First-principles data

Crystal; Space group; System; Theory; Result
hafnium zirconium tantalum nitride (HfZr2TaN4); P-6m2; -; r2SCAN meta-GGA; "lattice constant a 3.111 Å; lattice constant c 11.00 Å"
yttrium boride (YB6); Pm-3m; cadmium dopant on an yttrium site, 1 of 8 replaced; r2SCAN meta-GGA; "lattice constant a 4.101 Å; mean distance from the doped site to its 24 nearest neighbours 3.019 Å; change in volume per atom 0.857 %"